{"compound": "a-Ga-Zn-O (cation ratio Ga:Zn = 1:2)", "system": "O atom (bonded to 1 Ga and 3 Zn; 3.19 Å from the defect) at an O vacancy (charge 0; the missing O was bonded to 2 Ga and 1 Zn; nearest metals Zn at 1.5 Å, Ga at 1.9 Å, Ga at 2.4 Å, Ga at 2.9 Å and Zn at 3.2 Å)", "method": "LAK on r2SCAN geometries", "remark": "such values missed their lab check; a learned potential made the glass; includes a lasting rearrangement of the glass", "nuclear quadrupole coupling constant C_Q of ¹⁷O [MHz]": -2.07}
{"compound": "monoclinic HfO2", "space_group": "P21/c", "system": "C on O's site next to a vacancy of O, on the O site with 4 Hf neighbours at a mean 2.20 Å and the O site with 4 Hf neighbours at a mean 2.20 Å, net spin 1 μB at charge -1 and 0 μB at charge -2, in a metastable form at charge -1", "method": "DD-r2SCAN", "mass-weighted structural difference ΔQ = (Σ mi ΔR_i²)^½ between charge states -1 and -2 [amu^½ Å]": 2.75, "largest atom displacement on changing charge state, -1/-2 [Å]": 0.10}
{"compound": "diamond-cubic Ge", "space_group": "Fd-3m", "system": "Al_Ge–N_Ge, at the measured lattice, charge -1, spin 1/2, about Cs symmetry, nucleus: Ge with 3 Ge at 2.45 to 2.46 Å, with the most spin", "method": "r2SCAN on HSE06 geometries", "remark": "this charge is never the stable one; the isotropic part lacks core polarization", "a_iso(⁷³Ge) [MHz]": -184, "b(⁷³Ge) (hyperfine tensor with A∥ = a + 2b) [MHz]": -19.0}
{"compound": "cubic Y2O3", "system": "F_O–Ge_Y, charge state -2, at the Y site coordinated by 6 O at 2.25–2.33 Å", "method": "r2SCAN meta-GGA", "Bader partial charge q on one yttrium atom lying 2.4 Å from the defect center [e]": 2.15, "average net Bader charge of 2 yttrium atoms at a distance of 2.7 Å from the defect centre [e]": 2.21, "Bader partial charge q on one oxygen atom lying 2.9 Å from the defect center [e]": -1.41, "average net Bader charge of 4 oxygen atoms at a distance of 3.1 Å from the defect centre [e]": -1.46, "Bader partial charge q on one oxygen atom lying 3.2 Å from the defect center [e]": -1.41, "Bader partial charge q on one oxygen atom lying 3.4 Å from the defect center [e]": -1.47}
{"compound": "elementary step Pt(CH2CHCH2)2* + H* → Pt(CH2CHCH2)* + CH3CHCH2* on Pt(111)", "method": "RPBE//rev-vdW-DF2", "remark": "the saddle is only one stage's, and another may be higher; DFT didn't follow the whole path", "activation barrier with respect to the separately adsorbed reactants [eV]": 0.88}
{"compound": "amorphous Al2SiO5", "system": "reaction Al-O + NH3 → Al-NH2 + H-O of one molecule with one Al-O bond, at one 1.8 Å bond picked as typical, with the attacked Al bonded to 4 O, and the leaving O to 1 Si and 2 Al at angles of 92° and 138° to the bond", "method": "rev-vdW-DF2 on r2SCAN+rVV10 geometries", "remark": "the same calculation in r2SCAN+rVV10 missed its lab check on reaction energies; a learned potential made the glass; other bonds change too; the search is unsure in glasses with a metal", "energy of the product minus that of the free molecule plus the empty glass [eV]": 1.52}
{"compound": "non-crystalline In–Ga–Zn oxide with [In]:[Ga]:[Zn] = 3:2:1", "system": "O atom (bonded to 2 In and 1 Ga; to 2 In, 1 Ga and 1 Zn without the defect; 2.58 Å from the defect) at an O vacancy holding one H (charge -1; as H on metal; the missing O was bonded to 1 In, 1 Ga and 1 Zn; nearest metals In at 1.9 Å, Ga at 2.0 Å, Zn at 2.4 Å, In at 2.5 Å and Ga at 3.0 Å)", "method": "LAK on r2SCAN geometries", "remark": "such values missed their lab check; a learned potential made the glass; it may ionize in a larger cell; metals trap two of the electrons, and in HSE06 such forms are almost never as stable as charge +1; includes a lasting rearrangement of the glass", "nuclear quadrupole coupling constant C_Q of ¹⁷O [MHz]": 2.00}
{"compound": "luzonite-type Ga0.75Al0.25As", "system": "H_As defect, alloy with an ordered atomic arrangement", "method": "DD-RSH-CAM", "(2+/0) CTL above the VBM [eV]": 0.63, "(2+/0) CTL below the CBM [eV]": 1.26, "(0/2-) CTL above the VBM [eV]": 1.29, "(0/2-) CTL below the CBM [eV]": 0.60}
{"compound": "reaction of 1,3-cyclohexadiene (chd*) to cyclo[CH2CHCHCHCHCH]* + H* on F-covered Ru(0001) with 11.8 F per nm²", "system": "1.02 nm² cell, chd: 1,3-cyclohexadiene", "method": "optB88-vdW//rev-vdW-DF2", "remark": "the same calculation in rev-vdW-DF2 missed its lab check on clean surfaces' barriers; includes a transfer of charge that depends on the cell, and is probably overstated; the barrier may be too low, as DFT didn't follow the whole path", "barrier height from the adsorbed reactant to the transition state [eV]": 0.78}
{"compound": "a single Pt adatom on Rh(111) under 1.5% of biaxial compression", "method": "DFT (PBEsol)", "nearest-neighbor Rh distance at the saddle point of the minimum-barrier hop [Å]": 2.46, "transition-state height above the clean surface's topmost atom, for the lowest-barrier hop [Å]": 2.02, "Bader charge at the transition state of the lowest-barrier hop [e]": -0.21, "magnitude of the Hirshfeld atomic spin population N↑ − N↓ of the adatom at the easiest hop's saddle point [μB]": 0.00}
{"compound": "OH/NH-terminated β-Si3N4(0001) (6.0 OH/nm², 6.0 NH/nm²)", "system": "etch step (*N)2SiF2 + HF(g) + H2O(g) → (*N)SiF3 + *NH + H2O(g) (HF breaking the Si-N back bond, with H2O as the proton's relay; once the site has reacted with 1 HF; the site also has a dative bond to *NH2), simulation cell of 1.50 nm²", "method": "r2SCAN+rVV10", "remark": "the surface is metastable, as it has a lower form", "vibrational zero-point term in the energy of co-adsorption of both unreacted molecules [eV]": 0.19, "ZPE(separated products) − ZPE(separated reactants) [eV]": 0.13}
{"compound": "wurtzite ZnO", "space_group": "P63mc", "system": "Cu on Zn's site next to a vacancy of O, net spin 1 μB at charge 0 and 0 μB at charge -1", "method": "r2SCAN meta-GGA", "remark": "one charge is never the lowest (negative U); such barriers missed their lab check, and real ones can be far lower", "classical e⁻ capture barrier (CCD curve crossing, q_initial = 0) [eV]": 0.02, "non-radiative electron-capture barrier by Marcus theory, starting from charge state 0 [eV]": 0.02, "Marcus barrier for valence-band hole capture by the -1 charge state [eV]": 0.01}
{"compound": "orthorhombic Ni2Si", "space_group": "Pnma", "system": "Cu_Ni defect, most stable of the symmetry-inequivalent sites, chemical-potential limits from the pure elements or the onset of spontaneous vacancies, other compounds neglected", "method": "optB86b-vdW on r2SCAN geometries", "remark": "not checked against measurements", "solution energy of Cu under Ni-rich conditions, relative to bulk Cu [eV]": 0.81, "solution energy of Cu under Si-rich conditions, relative to bulk Cu [eV]": 0.01}
{"compound": "fluorine-passivated Si(100)-2×1 surface with one fluorine atom on each dimer atom", "system": "etch step (*Si)2(*SiF)SiF + F2(g) → (*Si)2SiF2 + *SiF2 (F2 breaking the Si-Si dimer bond; doped with As; As in place of a subsurface Si, two bonds from the site), simulation cell of 1.18 nm²", "method": "r2SCAN+rVV10", "remark": "a state is metallic, and so sensitive to the k-mesh; for very heavy doping, and the dopant's effect is uncertain by about 0.1 eV", "change in supercell dipole along the outward surface normal, from the pre-reaction surface to the post-reaction surface free of gaseous products [e Å]": 0.00}
{"compound": "tetragonal HfAl3", "space_group": "I4/mmm", "system": "N_i–V_Hf, Strukturbericht D0_22", "method": "r2SCAN meta-GGA", "point-defect relaxation volume from a 256-site supercell calculation [Å³]": -1.2, "d_min(defect–Al) [Å]": 1.89, "offset of the N atom from the centre of the vacant lattice site [Å]": 1.91, "Q_Bader(N), defect atom [e]": -2.43}
{"compound": "zinc-blende GaAs", "space_group": "F-43m", "system": "Ru_i defect, spin state with total moment 1 μB for defect charge +1 and 2 μB for defect charge 0", "method": "HISS", "remark": "such values missed their lab check", "PL band width W(0 K) for electron capture by the +1 state [eV]": 0.13, "emission FWHM at 0 K for hole capture in charge state 0 [eV]": 0.13}
{"compound": "TiN/o-Hf0.5Zr0.5O2/TiN stack in short circuit ((001)-oriented Pca2_1 film, N-terminated (111) electrodes)", "system": "8 cation planes thick, ordered alloy, rock-salt TiN strained to fit the film, abrupt single-domain model, polarization counted from cubic fluorite, with 1/2 H added for each outermost cation at its top interface, polarized away from the top interface, planes counted from the interface that the polarization points away from", "method": "r2SCAN+rVV10", "remark": "not checked against measurements; an electrode reconstructed", "local density of states at the Fermi energy in cation plane 7 [per eV per cation]": 0.00076, "local density of states at the Fermi energy in cation plane 8 [per eV per cation]": 0.012}
{"compound": "isolated slab with 8 metal-atom layers built from bulk P42/nmc Hf0.5Zr0.5O2 in the (100) orientation", "system": "hkl relative to a 3.6 Å × 3.6 Å × 5.2 Å cell, alternating Hf and Zr cation planes, each surface covered with 3 HF per 37 Å² cell", "method": "one-shot HSE06 on r2SCAN+rVV10 orbitals and geometries", "remark": "this method missed its lab check; it may have no barrier to the lower form; sensitive to the arrangement of H; only metastable; the k-mesh can miss a band edge", "ionization energy from the bulk VBM at the surface with the higher vacuum level [eV]": 8.59, "ionization energy from the bulk VBM at the surface with the lower vacuum level [eV]": 8.08}
{"compound": "α-Ga2O3 (R-3c) with a 3.12% Mo fraction on the Ga sublattice (1.3×10²¹ cm⁻³)", "system": "periodic dopants in the neutral charge state, lattice vectors of the r2SCAN-relaxed undoped host, spin-orbit effects omitted", "method": "r2SCAN meta-GGA", "remark": "not checked against measurements", "scattering potential of the dopant for conduction electrons (product of cell volume and r.m.s. matrix element, wave vector change 0.70 Å⁻¹, 1.31 eV from the band edge) [eV Å³]": 43}
{"compound": "α-cristobalite SiO2(101) with 4.9 single silanols per nm²", "system": "band of the antisymmetric C-H stretch of CH2 bonded to C and N (one mode per cell) at the reacting site after the step O-H* + SiMe3(NEt2) → O-SiMe2(NEt2)* + CH4, 1.6 nm² cell", "method": "DFT (PBEsol)", "remark": "not checked against measurements; the product may have lower forms", "IR intensity per cell with the field normal to the surface [km/mol]": 0.0}
{"compound": "Ga substituting for As near the interface of Al2O3 with the cation-terminated In0.5Ga0.5As(001) surface", "system": "7.9 Å into the In0.5Ga0.5As from interface 2, the lower cation-terminated (001) face of In0.5Ga0.5As against Al2O3, at a site bonded to 2 Ga + 2 In, Fermi level at the VBM of In0.5Ga0.5As, against α-Ga and grey As", "method": "HISS", "remark": "one site in one model; a hybrid's energy for a metal is a doubtful reference; not checked against measurements", "ΔHf (q = +1) [eV]": 2.47, "ΔHf (q = 0) [eV]": 2.50, "ΔHf (q = -1) [eV]": 3.02, "ΔHf (q = -2) [eV]": 3.95}
{"compound": "β-Ga2O3", "space_group": "C2/m", "system": "P on O's site, on the O site with 3 Ga neighbours at a mean 1.91 Å, net spin 1 μB at charge +2 and 0 μB at charge +1, in a metastable form at charge +1", "method": "r2SCAN meta-GGA", "remark": "one charge is never the lowest (negative U)", "mass-weighted structural difference ΔQ = (Σ mi ΔR_i²)^½ between charge states +2 and +1 [amu^½ Å]": 2.85, "largest atom displacement on changing charge state, +2/+1 [Å]": 0.18}
{"compound": "alpha-Al2O3", "space_group": "R-3c", "system": "Zn on Al's site next to a vacancy of O, charge 0, spin 1/2, about C1 symmetry, nucleus: Zn with 4 O at 1.96 to 2.17 Å, part of the defect and with the most spin", "method": "DD-PBE0 on HSE06 geometries", "CQ(⁶⁷Zn) [MHz]": 25.0, "spin-up minus spin-down electron count in the atom's Voronoi cell [electrons]": 0.274}
{"compound": "cubic Al2Au", "space_group": "Fm-3m", "system": "vacancy-mediated ruthenium diffusion, Al-site species + V_Al pair, chemical-potential range cut off by elemental precipitation or spontaneous vacancies, stability against other compounds not imposed", "method": "RPBE on r2SCAN geometries", "remark": "the same calculation in r2SCAN missed its lab check; an upper bound; diffusion in real samples may be far faster", "activation energy of diffusion with equilibrium vacancies, Au-rich [eV]": 1.53, "activation energy of diffusion with equilibrium vacancies, Al-rich [eV]": 2.16}
{"compound": "cerium-doped HfO2 in the polar Pca2_1 phase, Ce on 6.25% of cation sites", "system": "ε = +1% (biaxial), (001) film, Hf30Ce2O64 SQS supercell, uniform P reversal, spacer and polar layers trading places", "method": "r2SCAN+rVV10", "mean distance moved by the anions relative to the cations [Å]": 0.541, "path-averaged effective charge of an anion [e]": -1.90}
{"compound": "(111)-oriented TiN with one NH on every N site of the next growth layer", "system": "surface N atom (bonded to 2 H and 3 Ti; donating 2 H bonds to N; 0.2 Å above the adsorbate-free surface's top heavy atom) beside intact adsorbed CO, adsorbate coverage of 1.08 per nm²", "method": "RPBE ΔSCF on r2SCAN+rVV10 geometries", "remark": "its lab check passed, but had no case like this; an idealized termination; a bond of the surface opens", "N 1s core-level binding energy relative to EF (calibrated against one experimental peak) [eV]": 398.31, "binding energy offset of the nitrogen 1s photoemission peak from the substrate's own peak [eV]": 1.09}
{"compound": "oxygen interstitial in the subsurface region of PtSi(011) (Si-terminated)", "system": "b < a < c setting, O coverage 1.3 nm⁻², lowest-energy site 2.37–4.73 Å deep", "method": "BEEF-vdW on rescaled rev-vdW-DF2 geometries", "remark": "the same calculation in rev-vdW-DF2 missed its lab check on pure metals; reference state: metastable, as a structure with a displaced host atom lies lower", "energy with respect to surface-adsorbed O [eV]": 2.18}
{"compound": "Cl adsorbed on clean Pd(111), coverage 5.1 nm⁻²", "system": "surface area of 0.79 nm² per cell", "method": "r2SCAN+rVV10", "remark": "its electronic state is in doubt; r2SCAN+rVV10's magnetism here may be an artefact; this method missed its lab check on level shifts", "E_vac − EF [eV]": 5.76, "Φ(modified) − Φ(unmodified) [eV]": 0.51}
{"compound": "Si at the coincidence interface of Ir(111) with Ti(0001)", "system": "substituting on the most open Ir site, one solute atom per 1.02 nm², matched at 16:13 surface cells, rotated by 13.9°, Ti strained by 2.7% and 2.7%", "method": "r2SCAN meta-GGA", "remark": "not checked against measurements; an idealized interface, with no sites tried inside the Ti; the interface's composition is only metastable; a lower structure may exist", "segregation energy from substitutional solution in bulk iridium (negative when the solute is bound) [eV]": 0.29}
{"compound": "amorphous Hf2Si2O5N2", "system": "one H2 molecule, at one cell's lowest site, centred 2.58 Å from the nearest atom of the undisturbed glass, closest contact H to O 2.39 Å", "method": "PBE0-D3(BJ) on r2SCAN+rVV10 geometries", "remark": "not checked against measurements; a learned potential made the glass", "binding energy of the dissolved species in the host (free gas as zero, negative if bound) [eV]": -0.05}
{"compound": "gas-phase dissociation Ru(CO)(PMe3) → Ru(PMe3) + CO", "method": "CCSD(T)//ωB97X-D3(BJ)", "remark": "not checked against measurements; some of this molecule's thresholds have a large triples correction; a ground state's spin is unsure", "energy required to break the bond at T = 0 K [eV]": 2.37}
{"compound": "bare rutile TiO2(110)", "system": "ordered monolayer of the carboxylic acid C12H22O2 (R-COOH → RCOO* + H*, R = undec-10-enyl, H* on a surface anion), molecular coverage 5.23 nm⁻², 2 per periodic cell", "method": "rev-vdW-DF2", "remark": "this kind of calculation missed its lab check; sensitive to the slab's thickness; such tilts were far too large; not every molecule is bonded to the surface; protons moved, so the layer isn't quite the equation's product", "average angle between the molecular tails and the surface normal [°]": 27}